Calculated properties

OH-terminated m-HfO2(-111) (terminal OH: 2.3 nm⁻², bridging OH: 2.3 nm⁻²), surface Hf atom (bonded to 6 O, and to N of the adsorbate; 1.8 Å below the adsorbate-free surface's top heavy atom) beside intact adsorbed tBuNH2, θ = 0.76 nm⁻² / r2SCAN+rVV10 / shortest bond length Hf-O 2.08 Å / longest bond length Hf-O 2.25 Å / bond length Hf-N (to the adsorbate) 2.41 Å